| Crystal | System | Method | O-Al distance at the transition state, a bond that the reaction breaks, longer of two [Å] | Lower limit of the imaginary vibrational frequency at the transition state [1/cm] |
|---|---|---|---|---|
| hydroxylated α-Al2O3(0001), with 15.3 bridging OH per nm² | etch step *Al + *OH + HF(g) + H2O(g) → *Al-F + H2O(g) + H2O(g) (HF turning OH into H2O, with H2O as the proton's relay), 1.37 nm² cell | r2SCAN+rVV10 | 2.20 | 175 |